crystal & method & remark & result & observed \\
\hline
In0.125Al0.5625Ga0.3125N/Al0.125Ga0.875N on GaN(10−10) & HSE06 + SOC & this method failed a lab check: barrier for holes & valence band offset ΔE$_v$ (positive if lower in Al$_{0.125}$Ga$_{0.875}$N) -0.225 eV & - \\
BiTaO$_4$ (010)/Rb$_2$S (110) interface, fit 2 & r2SCAN+rVV10 & - & work of separation W$_{sep}$ 0.954 J m⁻²; shortest interatomic distance across the interface 2.46 angstrom; dipole potential step across the interface -0.557 eV & - \\
Zr$_3$W/a-HfO$_2$ stack & r2SCAN & a learned potential made the glass; this method failed a lab check: effective work function on HfO₂ & EWF 3.60 eV & - \\
LaCuOSe (100) covered by monoclinic Ga$_2$O$_3$ (100) & r2SCAN+rVV10 with HSE06 band edges & - & valence band offset ΔE$_v$ (positive if lower in LaCuOSe) -3.05 eV; conduction band offset ΔE$_c$ (positive if lower in LaCuOSe) -1.51 eV & - \\
Cu (001)–ZrO$_2$ ($\bar{1}$11) (baddeleyite structure) interface & r2SCAN+rVV10 & this method failed a lab check: a work of adhesion's change between two substrates & work of separation W$_{sep}$ 1.06 J m⁻²; work of adhesion (limited to the metal's work of cohesion) 1.06 J m⁻²; Young contact angle θ$_Y$ 118 deg & Cu on ZrO2: work of adhesion 0.65 J/m² (liquid metal) \\
Au (110)/CdSiAs$_2$ (101) interface & r2SCAN+rVV10 & this method failed a lab check: work of separation & work of separation W$_{sep}$ 1.41 J m⁻² & - \\
CuInSe$_2$ (110)/K$_2$S (110) interface, fit 2 & r2SCAN+rVV10 & - & work of separation W$_{sep}$ 0.691 J m⁻²; shortest interatomic distance across the interface 2.19 angstrom; dipole potential step across the interface 2.05 eV & - \\
MnIr (110)/Sb (0001) interface & r2SCAN+rVV10 & - & work of separation W$_{sep}$ 2.25 J m⁻²; shortest interatomic distance across the interface 2.67 angstrom; contact potential difference Φ(MnIr) − Φ(Sb) 0.628 eV & - \\
ZnCr$_2$O$_4$ (110) covered by B$_6$As (10$\bar{1}$1) & r2SCAN+rVV10 with HSE06 band edges & - & valence band offset ΔE$_v$ (positive if lower in ZnCr$_2$O$_4$) 0.622 eV; conduction band offset ΔE$_c$ (positive if lower in ZnCr$_2$O$_4$) -0.243 eV & - \\
BaF$_2$ (111)/HfO$_2$ (010) (Pbca) interface & r2SCAN+rVV10 & - & work of separation W$_{sep}$ 1.48 J m⁻²; shortest interatomic distance across the interface 2.05 angstrom; dipole potential step across the interface -1.39 eV & - \\
ZnSe (110)/MgSe (100) interface & r2SCAN+rVV10 & - & work of separation W$_{sep}$ 0.525 J m⁻²; shortest interatomic distance across the interface 2.62 angstrom; dipole potential step across the interface 0.875 eV & - \\
Al (111)/SrV$_2$O$_6$ (001) interface & r2SCAN+rVV10 & this method failed a lab check: work of separation & work of separation W$_{sep}$ 1.18 J m⁻² & - \\